Computed values

Formula, Symmetry, Theory, Refractive index at 589 nm (at 22° from a), Refractive index at 589 nm (at 56° from c), Refractive index at 589 nm (along b)
Sn2Cs2Se2S, "C2/m, monoclinic", r2SCAN+rVV10 shifted to the HSE06 gap, 2.80, 3.04, 3.80